Crystal & Space group & System & Method & Remark & Result \\
\hline
reaction TiCp(NH)* → TiCpN* + H* on N/Ti-terminated TiN(100) & - & - & RPBE//rev-vdW-DF2 & this method puts whole depositions too far uphill & energy change of the surface reaction, each species adsorbed on its own 0.98 eV \\
amorphous Si2N2O with 1.7 NH2, 3.4 OH and 3.4 NH per nm² & - & reaction NH2* + aniline → NHPh* + NH3 (surface group's replacement), 1.18 nm² cell & RPBE//r2SCAN+rVV10 & not checked against measurements; a higher saddle may lie on the way; its edge-sharing tetrahedra may be unusually reactive; one patch of a glass that a learned potential made & barrier height ΔE‡ referenced to the adsorbed reactant state 1.91 eV; TS energy relative to isolated reactants 2.06 eV; reverse barrier height measured from the adsorbed product state 1.81 eV; overall E_a (max. rise from any state to a later state, incl. desorption) 2.06 eV \\
gas-phase reaction Pt(CH3)2(CO)2 → Pt(CO)2 + C2H6 & - & - & transition-state theory on ωB97M-V//PBE0-D3(BJ) with Lindemann falloff & this method missed its lab check on main-group rates & log10(k/s⁻¹) at 300 °C and 100 Pa N2 -5.0 \\
clean W(110) surface & - & adsorbed product of the step MoO2Cl2 → MoO2Cl* + Cl*, coverage 0.88 per nm² & r2SCAN on r2SCAN+rVV10 geometries & the product may have lower forms & Φ_(surface+adsorbate) 5.21 eV \\
the reaction Al(Me-amd)I2* → Al(Me-amd)I* + I* on Al-terminated θ-CuAl2(001) & - & Me-amd: N,N'-dimethylacetamidinate & harmonic transition-state theory on r2SCAN+rVV10//rev-vdW-DF2 & the same calculation in rev-vdW-DF2 missed its lab check on barriers & decadic logarithm of the forward rate coefficient in s⁻¹ at 200 °C 10.6; decadic logarithm of the forward rate coefficient in s⁻¹ at 300 °C 10.9; decadic logarithm of the forward rate coefficient in s⁻¹ at 400 °C 11.2; log10 of the backward rate constant in site⁻¹ s⁻¹ at 300 °C and unit coverages 10.9; log10 of the reaction probability per gas-surface collision at 300 °C 0.0 \\
Al2Sc & Fd-3m & Al vacancy defect & RPBE + transition-state theory with r2SCAN vibrations & the same calculation in r2SCAN missed its lab check on diffusion in compounds & lg D of the migrating defect, D in cm² s⁻¹, 300 °C -6.5 \\
amorphous InGaZnO4 & - & Zn atom (bonded to 4 O; 3.84 Å from the defect) at interstitial H (charge +1; as a hydroxyl; nearest metals Zn at 2.4 Å, Zn at 2.5 Å, Zn at 2.6 Å, In at 2.7 Å and Zn at 2.9 Å) & r2SCAN meta-GGA & such values missed their lab check; a learned potential made the glass; includes a lasting rearrangement of the glass & nuclear quadrupole coupling constant C_Q of ⁶⁷Zn -26.8 MHz; electric-field-gradient (EFG) asymmetry η 0.77 \\
non-crystalline In–Ga–Zn oxide with [In]:[Ga]:[Zn] = 1:2:1 & - & Ga atom (bonded to 5 O at 1.89 to 2.12 Å), defect-free, quenched sample 1 & LAK on r2SCAN geometries & such values missed their lab check; a learned potential made the glass & C_Q(⁷¹Ga) -18.2 MHz \\
freestanding ZrO2 thin film with (111) surfaces and 5 cation layers derived from the cubic P-43m structure & - & with 2 × (O replaced by NH) on each face per 45 Å² cell & one-shot HSE06 on r2SCAN+rVV10 orbitals and geometries & not checked against measurements; the film left that phase as it relaxed, and what it became depends on the search; the bare film was held to its symmetry & reaction energy ΔE per replacement of O with NH on the pristine film, consuming NH3 and releasing H2O (negative if favourable) 0.903 eV \\
α-cristobalite SiO2(101) with 4.9 NH2 per nm² & - & band of the scissor of NH2 bonded to Si (7 modes per cell) at the reacting site before the step N-H* + HfCl4 → N-HfCl3* + HCl, 1.6 nm² cell & DFT (PBEsol) & such values missed their lab check in r2SCAN+rVV10; one of several forms of this termination & intensity-weighted band center in the harmonic approximation 1519 1/cm \\
c-BN & - & complex formed by a B vacancy defect and a C atom occupying a N lattice site, in its lowest form at each charge & HSE06 hybrid DFT & not checked against measurements & trace of the relaxation volume tensor for q = -1, E_F at the VBM 2.6 Å^3; relaxation volume for q = -1, E_F at the CBM 2.1 Å^3; biaxial strain coefficient of the defect formation energy ((001) plane, tensile positive), lowest value over all orientations, charge state -1, Fermi energy at the valence-band edge -151 meV/%; maximum dE_f/dε over defect orientations for biaxial tensile strain in the (001) plane, q = -1, E_F at the VBM -77 meV/%; minimum ∂E_form/∂ε over orientations, uniaxial tension along [110] with lateral relaxation, charge state -1, Fermi level at E_v -143 meV/%; upper limit over orientations of the formation energy vs. tensile strain slope, uniaxial stress along [110], charge -1, Fermi energy at the valence band edge 0 meV/% \\
AlN & - & C atom occupying an Al lattice site, neutral, 1 unpaired electron, C relaxed off the site & HSE06 hybrid DFT & - & on-site force constant of C along the softest direction 3.8 eV/Å²; middle eigenvalue of the on-site force-constant matrix of C 34.0 eV/Å²; on-site force constant of C along the stiffest direction 35.3 eV/Å² \\